{"formula": "H2 O2 Zn1", "sg": "Cmc2_1, no. 36", "xc": "r2SCAN+rVV10", "ρ [g/cm3]": 4.08, "E_hull (compound itself excluded from the hull) [meV per atom]": 29, "E_coh [eV/atom]": 3.69, "measured": "H2 O2 Zn1 (ε, P212121): density = 3.053 g/cm³"}
{"formula": "Au1 Cr1 F6 K2", "sg": "I4/mmm, no. 139", "xc": "r2SCAN+U", "net magnetic moment μ [μB/atom]": 0.0}